Simulation summary

Fe3 La1 O9 Sr2 [P$\bar{3}$m1] | DFT-r2SCAN | shear modulus 96 GPa | Young's modulus E 245 GPa
As1 Se2 [C2] | r2SCAN+rVV10 | shear modulus 9 GPa | Young's modulus E 24 GPa
Lu7Nb8CrC16 [P-1] | DFT-r2SCAN | shear modulus 169 GPa | Young's modulus E 402 GPa
O6 Rb2 Te1 Ti1 [R3] | DFT-r2SCAN | shear modulus 34 GPa | Young's modulus E 88 GPa
Ti2PdCu2 [Immm] | DFT-r2SCAN | shear modulus 52 GPa | Young's modulus E 139 GPa
Li5 O4 Sc1 [Pbca] | DFT-r2SCAN | shear modulus 45 GPa | Young's modulus E 111 GPa
pyrargyrite silver thioantimonite | DFT-r2SCAN | shear modulus 7 GPa | Young's modulus E 19 GPa
Ag24 Mn1 O32 Sb7 [C2] | DFT-r2SCAN | shear modulus 21 GPa | Young's modulus E 59 GPa
Bi1 Pr2 Sn3 [Amm2] | DFT-r2SCAN | shear modulus 37 GPa | Young's modulus E 91 GPa
Ba4LaO5 [R-3m] | DFT-r2SCAN | shear modulus 41 GPa | Young's modulus E 107 GPa
Ga1 Pt3 Y4 [Pmm2] | DFT-r2SCAN | shear modulus 32 GPa | Young's modulus E 87 GPa
MgO (magnesium oxide) [F$\bar{4}$3m] | DFT-r2SCAN | shear modulus 51 GPa | Young's modulus E 134 GPa [expt.: MgO (Fm-3m): shear modulus 130 GPa, Young's modulus 303.4 GPa (ceramic)]
Sm8RhPd7Sb16 [I-4m2] | DFT-PBEsol | shear modulus 34 GPa | Young's modulus E 89 GPa
CdZn3O4 [Pmn21] | DFT-r2SCAN | shear modulus 33 GPa | Young's modulus E 92 GPa
Hg1 Tl6 [R$\bar{3}$] | r2SCAN+rVV10 | shear modulus 5 GPa | Young's modulus E 15 GPa
M'-type thulium tantalate | DFT-r2SCAN | shear modulus 78 GPa | Young's modulus E 200 GPa